{"formula": "a stack of amorphous Al2O3 between Mo(110) electrodes", "case": "interface 1", "xc": "r2SCAN", "remark": "one small model of the interface", "areal density of Mo-Al bonds from electrode to oxide [per nm²]": 9.8, "mean length of Mo-Al bonds from electrode to oxide [Å]": 2.82, "areal density of Mo-O bonds from electrode to oxide [per nm²]": 15.1, "mean length of Mo-O bonds from electrode to oxide [Å]": 2.21}